B adatom on Ru(0001) by r2SCAN+rVV10//rev-vdW-DF2 (remark: the same calculation in rev-vdW-DF2 missed its lab check) => formation energy relative to BH3(g) and H2(g) -1.31 eV
Ti(CH3C(CH2)CH3)F3 adsorbed on Al-terminated γ-TiAl(110) by RPBE//rev-vdW-DF2 (remark: the same calculation in rev-vdW-DF2 missed its lab check) => formation energy ΔE_f with respect to solid titanium and gaseous CH4, HF and H2 -1.55 eV
oxygen vacancy near the a-HfO2/a-InGa3Zn2O8 interface, with the Fermi level at the a-InGa3Zn2O8 VBM and O2 molecules as reference state, 4.0 Å into a-InGa3Zn2O8 from interface 2, bonds to 1 gallium and 3 indium by HSE06 (remark: one site in one model; includes a wider rearrangement of the stack; not converged with the cell's size; a lower structure may be missing; not checked against measurements) => ΔE_f, charge state +2 -3.08 eV
peroxide defect formed by hole self-trapping (charge state +2) in amorphous In-Ga-Zn-O (In:Ga:Zn = 1:4:1), no more than a few Å from an O site at the VB top that originally had Ga–O bonds of 1.83 and 1.84 Å and one Zn–O bond of 1.96 Å, Fermi level at E_c, defect-free film taken as zero by HISS (remark: a learned potential made the glass; not checked against measurements, and a related check on crystals missed; one site in one model) => ΔE_f (charge +2) 4.62 eV
Mo(N(CH3)2)2N adsorbed on Mo/N-terminated β-Mo2N(001) by RPBE//rev-vdW-DF2 (remark: the same calculation in rev-vdW-DF2 missed its lab check) => formation energy ΔE_f with respect to solid molybdenum and gaseous CH4, NH3 and H2 4.46 eV
fluorine incorporated in place of oxygen in a low-density amorphous InGaZnO4 network (mass density 5.24 g/cm³), for E_F at the conduction band minimum and ½F2 and ½O2 reservoirs, at the oxygen site formerly bound to zinc at 1.99 and 2.00 Å and indium at 2.05 and 2.16 Å by DD-PBE0 (remark: a learned potential made the glass; not checked against measurements; one site in one model) => ΔE_f (charge +1) 0.00 eV
hydrogen interstitial near the heterointerface of an amorphous HfO2 film on amorphous InGaZn4O7, in a-HfO2 2.7 Å from interface 1, bound to 1 O at charge +1, to 1 Ga + 1 Zn at charge -1, Fermi energy at the a-InGaZn4O7 valence-band edge, against the isolated H2 molecule by HSE06 (remark: one site in one model; not checked against measurements) => ΔE_f, charge state +1 -3.37 eV, ΔE_f, charge state 0 2.40 eV
amorphous indium gallium oxide (1:5 In:Ga) with one O replaced by F, for E_F at the conduction band minimum and ½F2 and ½O2 reservoirs, at the oxygen site formerly bound to gallium at 1.85, 1.85 and 1.89 Å by HISS (remark: a learned potential made the glass; not checked against measurements; one site in one model; the ion has left its site, so it's more like an interstitial near a neutral vacancy) => ΔE_f (charge -1) 0.74 eV
interstitial O2 molecule in a-InZnO with In:Zn = 1:2, next to a void, where at charge 0 it settles as triplet-state O2, both O atoms lacking metal bonds, Fermi level at the bottom of the conduction band, O2 gas as the reference state by r2SCAN (remark: a learned potential made the glass; not checked against measurements, and a related check on crystals missed; without dispersion; one site in one model) => ΔE_f (charge 0) 0.77 eV, ΔE_f (charge -1) 0.39 eV, ΔE_f (charge -2) -0.12 eV
SiH2 on Rh(111) by rev-vdW-DF2 (remark: this method missed its lab check; a bond is so stretched that an adsorbate may be little more than its pieces; some starts fell apart, so it may be short-lived) => formation energy relative to SiH4(g) and H2(g) -1.78 eV
BHOCH(CH2N(CH3)2)(CH3) adsorbed on Cu(111) by optB88-vdW//rev-vdW-DF2 (remark: the same calculation in rev-vdW-DF2 missed its lab check) => formation energy with gas-phase BH3, H2O, CH4, NH3 and H2 molecules as reference 2.17 eV
interstitial oxygen in amorphous indium gallium zinc oxide (In:Ga:Zn = 4:1:1), at a site where it rests at charge 0 as a peroxide ion, with O bonded to Zn at 2.08 Å, In at 2.16 Å, and O bonded to In at 2.18 Å, In at 2.31 Å, Zn at 2.36 Å, Fermi level at the conduction band minimum, against ½O2 by DD-PBE0 (remark: a learned potential made the glass; not checked against measurements, and a related check on crystals missed; one site in one model) => ΔE_f (charge 0) 0.63 eV, ΔE_f (charge -2) -0.99 eV